First-principles data

the reaction Ni(acac)* → Ni* + acac* on Al/Ni-terminated NiAl(110) precovered with 6.4 O per nm² (0.94 nm² cell, acac: acetylacetonate) was studied in rev-vdW-DF2 (remark: this method missed its lab check on clean surfaces' barriers; the saddle has no imaginary mode on a rigid slab; the search may have missed a lower arrangement of the layer), where its reverse activation barrier from the separately adsorbed products equals 0.36 eV and its ETS(covered) − ETS(clean), both relative to the gas phase equals -0.43 eV.
Within RPBE//rev-vdW-DF2, the reaction CH3CHCH2* → CH2CHCH2* + H* on Rh(111) precovered with 4.0 CH3C per nm² (1.01 nm² cell) is found to have a reverse activation barrier from the separately adsorbed products of 0.78 eV and an ETS(covered) − ETS(clean), both relative to the gas phase of 0.49 eV.